O$_2$/β-Si$_3$N$_4$(10$\bar{1}$0) with 4.5 NH$_2$ and 4.5 NH per nm², 0.76 intact molecules per nm²; ωB97M-V//r2SCAN+rVV10 (remark: not checked against measurements; at best metastable, as a reacted form is lower in r2SCAN+rVV10); adsorption energy, defined as E(adsorbate/surface) − E(surface) − E(free adsorbate) -0.16 eV
dicobalt hexacarbonyl tert-butylacetylene adsorbed on bare W(110), coverage 0.67 per nm², intact; r2SCAN+rVV10 (remark: this method missed its lab check; partly dissociated, with a bond stretched by over 18%); adsorption energy, defined as E(adsorbate/surface) − E(surface) − E(free adsorbate) -9.57 eV